Calculated properties

At the PBE level, Hf₂ZrSnO₈ (Immm, No. 71) shows a formation energy of -2.98 eV per atom.
At the LDA level, ScInN₂ (R-3m, No. 166) shows a calculated maximum bandgap in the neighbourhood of the Fermi energy of 0.879 eV and a calculated HOMO-LUMO energy gap ΔEHL of 0.879 eV.